Computed values

crystal, symmetry, method, remark, result
Cr3MoTi2, P4/mmm, r²SCAN, "doubtful: a missing or small moment may come from starting with too little spin, or none", incompressibility 198 GPa
Cs2NaFeH6, P-3m1, PBEsol+DMFT, doubtful: the cell's symmetry or starting geometry may have kept it from a lower structure, calculated energy band gap 0.9 eV